DFT results

Compound; Case; Functional; Remark; ΔG_rxn at 25 °C [kJ mol⁻¹]
transformation of SiF2(SiH3)2 plus H2O2 into SiF2(SiH3)(OSiH3) plus H2O under aqueous conditions; undissociated molecules at 1 mol/L in pure water, no explicit solvent; r2SCAN-D4/SMD//B3LYP-D4; checked against only a few measurements; -539.0
aqueous-phase process H3PO4 + Si(OSiH3)3(NHSiH3) → SiH3(NH2) + Si(OSiH3)3(OP(O)(OH)2); undissociated molecules at 1 mol/L in pure water, no explicit solvent; DLPNO-CCSD(T)/CBS//B3LYP-D4 plus ωB97M-V/SMD solvation; checked against only a few measurements; -28.0
aqueous reaction Si(CH3)2(OCH3)(CH2OC(O)(C(CH3)(=CH2))) + H2O → Si(OH)(CH3)2(CH2OC(O)(C(CH3)(=CH2))) + CH3OH; undissociated molecules at 1 mol/L in pure water, no explicit solvent; ωB97M-V/C-PCM//B3LYP-D4; checked against only a few measurements; -12.8
aqueous reaction H2O + H10OSi5 (SMILES O[SiH]1[SiH2][SiH2][SiH2][SiH2]1) → SiH(OH)2(SiH2SiH2SiH2SiH3); undissociated molecules at 1 mol/L in pure water, no explicit solvent; ωB97M-V/C-PCM//B3LYP-D4; checked against only a few measurements; -92.0